Simulation summary

crystal; system; functional; remark; TS energy vs. gas-phase reactant [eV]
reaction Rh(EtCp)(chd)* → Rh(chd)* + (EtCp)* on Rh(111) precovered with 7.6 O per nm²; 1.57 nm² cell, chd: 1,3-cyclohexadiene; r2SCAN+rVV10//rev-vdW-DF2; "the same calculation in rev-vdW-DF2 missed its lab check on clean surfaces' barriers; the layer has a lower arrangement that the search missed; counts from the reactant's rearranged layer; the top may be too high, as its layer is in a higher form than the reactant's; the search may have missed a lower arrangement of the layer; any barrier to entering the layer is left out; DFT didn't follow the whole path; the slab's lower magnetic state isn't used"; -0.26
the reaction CH3CH2OH* → CH3CH2O* + H* on Ru(0001) precovered with 2.9 PF3 per nm²; 1.02 nm² cell; rev-vdW-DF2; "this method missed its lab check on clean surfaces' barriers; any barrier to entering the layer is left out"; -0.20
decomposition of adsorbed CH₃OH to adsorbed CH₃ and adsorbed OH on Mo(321) with 6.3 preadsorbed Br atoms per nm²; simulation cell of 1.11 nm² in the surface plane; rev-vdW-DF2; "this method missed its lab check on clean surfaces' barriers; a structure isn't fully relaxed; the layer rearranges into a higher form than its reference, and a lower one may exist; a lower path, on which other bonds change too, may exist; any barrier to entering the layer is left out"; 0.27